First-principles data

compound  symmetry  method  G-modulus [GPa]  Young's modulus [GPa]
Cu3Nb2O8  P-1  r²SCAN+U  55  143